Calculated properties

Compound & Space group & System & Functional & Remark & Formation energy E_f [eV] \\
\hline
B4PAs2Sb & Cm & neutral P-on-Sb antisite, 48-atom cell, from the pure elements & OFR2 & doubtful: it includes the strain energy of another functional's geometry & -1.61 \\
ordered MgPbSe1.5Te0.5 & P1 & neutral Pb vacancy (V_Pb) (next to 4 Se and 2 Te), 32-atom cell, chemical potentials of the pure elements & BLYP+D3 & doubtful: it includes the strain energy of another functional's geometry & 2.42 \\
hafnium zirconium platinum telluride HfZrPtTe6 & P3m1 & neutral Te vacancy (V_Te) (site 5 of 6), 36-atom cell, chemical potentials of the pure elements & MACE-MPA-0 (machine-learned potential) & doubtful: it includes the strain energy of another functional's geometry & 1.51 \\
intermetallic SrMg4Pd2 & P4_2/mnm & neutral Mg vacancy (V_Mg), 28-atom cell, chemical potentials of the pure elements & PET-MAD-S 1.6 (machine-learned potential) & - & 1.37 \\